At the SevenNet-0 (machine-learned potential) level, monoclinic Ba6S5Te (C2/m, monoclinic) shows a formation energy of -2.07 eV per atom.
At the DFT-PBEsol level, trigonal AlGaNP (P3m1, trigonal) (-2.25% uniaxial strain along [11-20]) shows a lowest optical phonon at the zone centre (negative if imaginary) of 64.81 cm⁻¹.
At the DFT (r2SCAN) level, Cd4SSe2Te (C2/m) shows a volume of 23.7 Å³ per atom.
According to DFT (r2SCAN), rhombohedral MoVF6 (R-3, rhombohedral) (remark: without LO-TO splitting) has a highest zone-center phonon of 528 cm⁻¹.